Computed values

formula	symmetry	case	experiment	functional	remark	result
SnSi4C5	P3m1	neutral Si vacancy (V_Si) (site 2 of 4), supercell of 30 atoms	-	PBEsol	doubtful: the moment doesn't fit the electron count, so bands are partly filled on this k-mesh	total spin magnetic moment of the cell 1.118 μ_B; largest local magnetic moment (spin contribution) 0.240 μ_B
CoAl3	P4/mmm	neutral Co vacancy (V_Co), supercell of 32 atoms	-	WC	-	D(E) averaged from about 0.4 eV below to about 0.4 eV above EF 0.494 states/eV per atom
In3GaSe4	Pm	-	-	PBE0@PBE	-	theoretical energy band gap 1.61 eV
Al2GeSiO7	Cm	(010) surface, 3.9 Å film	-	LDA	doubtful: the cell's symmetry or starting geometry may have kept it from a lower structure	theoretical energy band gap 1.16 eV
(100) RuNiGe2 surface	Pmn2_1	7.9 Å thin film	-	PBEsol	-	surface energy γ 1.86 J/m^2
(11-20) Zn5SeTe4 surface	R3m	8.5 Å thin film	-	PBE	-	theoretical min. direct gap 2.029 eV
Sn3GeO4	-	two-dimensional crystal	-	HSE06	-	theoretical energy band gap 3.16 eV
(0001) hexagonal niobium disilicide surface	-	10.9 Å thin film	-	LDA	-	D(E) averaged from about 0.2 eV below to about 0.2 eV above EF 0.754 states/eV per atom
PdAg2	-	(001) film, about 9 Å thick ({110} on the underlying cubic axes), with Au for the outermost Ag	-	RPBE	-	work function 4.73 eV
Sn5C4Ge	Cm	neutral Sn vacancy (V_Sn) (site 5 of 5), 30-atom simulation cell, with respect to the elemental phases	-	rVV10	-	formation energy E_f 4.37 eV
moncheite (platinum ditelluride)	-	-	-	LDA	-	D(E) averaged from about 0.2 eV below to about 0.2 eV above EF 0.408 states/eV per atom
CuBr2	C2/m	-	formation enthalpy -139 kJ/mol (298 K)	PET-OMAD-S (machine-learned potential)	doubtful: it includes the strain energy of another functional's geometry	formation energy per atom -0.41 eV per atom
(110) NaAgO surface	F-43m	6.0 Å thin film	-	PBE	-	surface energy γ 0.25 J/m^2
3R-NbS2	R3m	Sb substituting for Nb, 25% Sb	-	GFN1-xTB (tight binding)	doubtful: it relaxed to a cell whose proportions differ from the given one's by over 8%	D(E) averaged from about 0.4 eV below to about 0.4 eV above EF 0.710 states/eV per atom
(111) body-centered cubic wolfram surface	-	10.1 Å thin film	W (Im-3m): mean surface energy 2.9 J/m²	MEAM (force field)	-	surface energy γ 4.01 J/m^2
(11-20) CuPt-type InGaAs2 surface	-	4.2 Å thin film	-	LDA	-	EA 3.82 eV
(110) face-centered cubic palladium surface	-	9.6 Å thin film	-	PBE	-	D(E) averaged from about 0.2 eV below to about 0.2 eV above EF 2.247 states/eV per atom
(100) TiNbO4 surface	Cmmm	9.9 Å thin film	-	r2SCAN	-	average nearest-neighbor distance 1.921 Å; vertical distance between the film's topmost and bottommost nuclei 9.135 Å; min. internuclear distance 1.823 Å
(100) MnP-type nickel monosilicide surface	-	10.2 Å thin film	-	PBEsol	-	average nearest-neighbor distance 2.262 Å; vertical distance between the film's topmost and bottommost nuclei 9.265 Å; min. internuclear distance 2.222 Å
ZrMoS4	P-6m2	with -1.6% equibiaxial strain applied parallel to (0001)	-	r²SCAN+D3(BJ)-ATM	-	D(E) averaged from about 0.4 eV below to about 0.4 eV above EF 0.140 states/eV per atom
ZnSiS3	Cc	(010) surface, 22.2 Å film	-	PBEsol	-	EA 4.30 eV
Li2VO2F	-	(100) film, about 9 Å thick (on the ordered crystal's own axes), with Ni for the outermost V	-	LDA	-	theoretical energy band gap 0.00 eV
NiO	Fm-3m	(001) surface, 8.2 Å film	NiO (NaCl type, Fm-3m): work function 5.55 eV	PBEsol+U	doubtful	work function 4.13 eV
(010) WMoGeSi3 surface	Amm2	4.6 Å thin film	-	PBEsol	-	D(E) averaged from about 0.2 eV below to about 0.2 eV above EF 0.690 states/eV per atom
(110) HfTiSi4 surface	F222	4.2 Å thin film	-	AM05	-	D(E) averaged from about 0.2 eV below to about 0.2 eV above EF 0.438 states/eV per atom
GaAl2N3	P6_3mc	C substitutional on N (C_N) (next to 1 Al and 3 Ga), dopant: C, 4.17%	-	PBE	-	a-axis length 3.159 Å; unit-cell edge length c 15.40 Å; average distance from the dopant site to its 4 nearest neighbors 1.968 Å; ΔV/V (per-atom volumes) 0.549 %
GeSiO4	P2_1/c	-	-	LDA	-	theoretical energy band gap 3.37 eV
Fe2PdCo3Ni3	P31m	-	-	PET-OMat-S (machine-learned potential)	-	polycrystalline shear modulus in the Voigt-Reuss-Hill approximation 97.79 GPa; Young's modulus (Voigt–Reuss–Hill average) 251.6 GPa; Γ-point frequency of the computational cell's topmost phonon branch 276.0 cm⁻¹; ΔH_mix relative to FeCoNi (P3m1) and PdCoNi (P3m1) -12.37 meV/atom
RhO2	P42/mnm	(001) surface, 7.8 Å film	-	SevenNet-l3i5 (machine-learned potential)	-	surface energy γ 1.61 J/m^2
TaSiC2	P3m1	Al substitutional on Si (Al_Si) (site 3 of 3), dopant: Al, 16.7%	-	PBEsol	-	D(E) averaged from about 0.4 eV below to about 0.4 eV above EF 0.314 states/eV per atom
(11-20) Co3Ge2 surface	P-6m2	3.9 Å thin film	-	PBE	-	D(E) averaged from about 0.2 eV below to about 0.2 eV above EF 1.248 states/eV per atom; spin polarization ratio near the Fermi energy -46.25 %; largest local magnetic moment (spin contribution) 1.094 μ_B
SrLaCuBO5	P4bm	-	-	PBEsol	-	formation energy per atom -2.57 eV per atom